Simulation summary

According to DFT-HSE06, Sc2Te2S (space group C2/c) has a ΔH_f of -1.60 eV per atom.

According to DFT-PBEsol, Ta₂NbWGe₂Si₆ (space group #107) has a ΔH_f of -0.43 eV per atom.

According to optB88-vdW, YRh3Al2 (space group P6/mmm) has a ΔH_f of -0.91 eV per atom.

At the DFT-PBEsol level, Ba₄AuGa (space group #123) shows a ΔH_f of -0.37 eV per atom.

At the PET-MAD-S 1.6 (machine-learned potential) level, SnPbAuI₇ (space group #1) shows a ΔH_f of -0.58 eV per atom.

According to MACE-MPA-0 (machine-learned potential), Ca₂ScN₃ (space group #71) has a ΔH_f of -0.80 eV per atom.

At the PET-OMat-S (machine-learned potential) level, V₄Au₃ (space group #191) shows a ΔH_f of 0.23 eV per atom.

According to DFT-PBEsol, ordered In₀.₅Ga₁.₅AsN (space group #6) has a ΔH_f of -0.12 eV per atom.